compound, symmetry, method, CBM effective mass [m₀]
Ba4 F6 O1, #186, r2SCAN meta-GGA, 0.79
AcPdI, R-3m, r2SCAN+rVV10, 1.00